Computed values

TaSi2 (P6222), K migration by the vacancy mechanism, on Si's site, paired with a vacancy of Si by r²SCAN (remark: not checked against measurements; activation energies built on it missed their lab check) -> migration barrier E_m (∥ [001]) 2.64 eV, upper bound on the migration barrier for three-dimensional diffusion 2.85 eV, maximum saddle-point energy of the dopant-moving jumps, with the lowest dopant–vacancy pair as zero 2.47 eV
diffusion of the pair of substitutional Cl and a vacancy on Si sites along the (101) twin boundary in MnP-type NiSi by r²SCAN (remark: not checked against measurements) -> [010] migration barrier 2.07 eV, [-101] migration barrier 1.88 eV, minimum migration barrier over directions, relative to the bulk value 0.43 eV, migration barrier in the easiest direction minus the bulk's, plus the segregation energy -0.50 eV